Simulation summary

Calculations on TiGeO4 in P-4m2 (on the lattice of HfGeO4) with GGA-PBEsol yield a me* of 0.30 m₀.
With TASK, we obtain for Al3GaBN5 in No. 160 (at the lattice parameters of InAl3BN5) a me* of 0.40 m₀.
Calculations on 21R-SiC in R3m with GGA-PBEsol yield a me* of 0.50 m₀. In experiments on SiC (α, P63mc), the electron mass is 0.6 m_e (averaged effective mass).
Calculations on TiAgBaNaS4 in No. 82 with GGA-PBEsol yield a me* of 1.19 m₀.
Calculations on SiCl3 in No. 148 ((0001)-plane biaxial strain: -2.4%, cell clamped out of plane) with r2SCAN+D3(BJ) yield a me* of 1.33 m₀.
Calculations on calcium selenite in No. 14 (-0.75% (010) biaxial strain) with r²SCAN yield a me* of 1.35 m₀.
Calculations on Ta2Sr3O8 in No. 166 with r²SCAN yield a me* of 0.44 m₀.
Calculations on CBr2Se4 in No. 33 with HSE06 yield a me* of 0.49 m₀.
Calculations on CuYP2Se6 in No. 163 with GGA-PBEsol yield a me* of 0.76 m₀.
Calculations on LiCs2NF6 in No. 225 (6 GPa) with r²SCAN yield a me* of 1.87 m₀.
With r²SCAN, we obtain for BiInRb2Br6 in No. 225 a me* of 0.14 m₀.
Calculations on Cs2NbO3F in I4mm (on the lattice of Rb2NbO3F) with LDA (remark: doubtful) yield a me* of 0.40 m₀.
Calculations on Al2ScLaO6 in No. 44 (+0.8% (001) biaxial strain) with r²SCAN yield a me* of 1.62 m₀.
With GGA-PBEsol, we obtain for WY6S12 in No. 148 (-0.8% (0001) biaxial strain) a me* of 0.66 m₀.
Calculations on CdLi2SiS2Se2 in No. 7 with GGA-PBEsol yield a me* of 0.22 m₀.
With TASK, we obtain for CH3Br in P21/c a me* of 1.33 m₀.